Simulation summary

| Crystal | Symmetry | Functional | Remark | Local spin moment on V [μB] |
|---|---|---|---|---|
| orthorhombic VAu2 | Cmcm, #63 | vdW-DF2 | - | 2.26 |
| orthorhombic KV4O10 | Cmcm, #63 | BLYP | it relaxed far from the starting structure | 0.18 |
| hexagonal BaV6O11 | P63/mmc, #194 | SCAN | - | 1.40 |